Simulation summary

| Formula | Space group | Functional | Shift in formation energy E_f on going from DFT to RPA [eV atom⁻¹] |
|---|---|---|---|
| LaPt | Cmcm | derived from r²SCAN and from the RPA on formation and cohesion (on PBEsol's orbitals) | 0.16 |
| TiNbN2 | R-3m | derived from r²SCAN and from the RPA on formation and cohesion (on PBEsol's orbitals) | 0.14 |